Formula	Space group	System	Theory	Remark	Result
HfTiGe2Si2	C2, no. 5	-	optB86b-vdW	-	density of states within about 0.2 eV of the Fermi level 0.353 states/eV per atom
AlNb2 (11-20)	P6_3/mmc, no. 194	film 9.3 angstroms in thickness	DFT (PBEsol)	-	density of states within about 0.2 eV of the Fermi level 1.012 states/eV per atom
Y4C4IBr3	-	2D slab	DFT (PBE)	doubtful: it includes the strain energy of another functional's geometry	energy of mixing from YCI and YCBr as such sheets 0.845 meV/atom
Pb5S3Te2	R-3m	-	PET-MAD-S 1.6 (machine-learned potential)	-	energy of formation -0.61 eV/atom
BeBr2	C2/c, no. 15	point defect B_Be, 1-in-10 replacement	PBE+D3(BJ)	doubtful	largest spin moment on one atom 0.353 μB
diamond cubic Si	Fd-3m	(111) surface, 9.5 Å film, hydrogen-capped	HSEsol	-	ionization energy 5.24 eV
FeB (110)	I4_1/amd, no. 141	film 4.1 angstroms in thickness	PET-OMat-S (machine-learned potential)	-	surface energy 2.14 J/m2
alpha-NaFeO2 (11-20)	R-3m, no. 166	film 4.6 angstroms in thickness	DFT (r2SCAN)	not the ground state	net moment 1.08 μB/atom
GaAlSbAs	R3m, no. 160	point defect Te_Sb, 1-in-7 replacement	SCAN	-	calculated widest gap near the Fermi level 0.688 eV; calculated gap between filled and empty levels 0.000 eV
Sn2Pt2S7Se	Cm, no. 8	2D slab, 2-layer	PBE+D3(BJ)	-	cleavage energy 0.38 J/m2
HfZrS3Te	Cm, no. 8	2D slab, 1-layer	PET-MAD-S 1.6 (machine-learned potential)	doubtful: it includes the strain energy of another functional's geometry	energy of formation -1.61 eV/atom
PdNb2S6	C2/m, no. 12	-	PBE+D3(BJ)	-	volume 18.4 Å³/atom
InGa2P2Sb	P3m1	Pb substituting for In, 1 in 4	DFT (PBE)	doubtful	density of states within about 0.4 eV of the Fermi level 0.187 states/eV per atom
Ga2AlAs3	Imm2, no. 44	-	HSE06@PBE	-	calculated widest gap near the Fermi level 1.627 eV; calculated gap between filled and empty levels 1.627 eV
CuPt-ordered In0.5Ga0.5P (11-20)	-	film 8.0 angstroms in thickness	DFT (r2SCAN)	-	ionization energy 5.56 eV
ordered Ga0.5Al0.5N	Pmc2_1, no. 26	point defect Ge_Ga, 1-in-8 replacement	RPBE	doubtful: it includes the strain energy of another functional's geometry	substitution energy 2.85 eV
Pt2Mo-type VNi2 (010)	Immm, no. 71	film 5.3 angstroms in thickness	DFT (r2SCAN)	doubtful	work function 4.67 eV
AlBAs2	P-4m2, no. 115	-	PET-OMat-S (machine-learned potential)	-	bulk modulus 90 GPa
SnSSe	Pm, no. 6	2D slab, 1-layer	DFT (LDA)	-	electron affinity 5.60 eV
In3P2As (100)	I-4m2, no. 119	film 4.3 angstroms in thickness	DFT (PBE)	-	electron affinity 3.60 eV
W2MoS3Se3	Cm, no. 8	2D slab, 2-layer	r2SCAN+D3(BJ)	doubtful	electron affinity 3.78 eV
WMoSe2Te2	P-6m2, no. 187	neutral point defect Mo_W, biaxial ε∥ = -0.75%, (0001) plane in the ordered lattice's basis, cell size 24 atoms, μi at pure-element values	DFT (LDA)	doubtful: it includes the strain energy of another functional's geometry	defect formation energy -0.61 eV
Al4In2As5P	Cm, no. 8	-	DFT (PBE)	-	mean electron mass 0.08 m_e
HgZnTe2	P3m1	P substituting for Te (site 6 of 6), 5.56% P	DFT (PBE)	-	lattice constant a 4.463 Å; lattice constant c 22.28 Å; mean distance from the doped site to its 4 nearest neighbours 2.414 Å; change in volume per atom -2.596 %